According to DFT-PBE, HfZrTi2O8 (space group Pm) (remark: doubtful: the differences between the cells may be largely numerical noise or rounding) has an average electron effective mass of 1.67 m_0.

At the GLLB-SC level, monoclinic TiSi2O6 (space group C2) (remark: doubtful) shows an average electron effective mass of 8.21 m_0.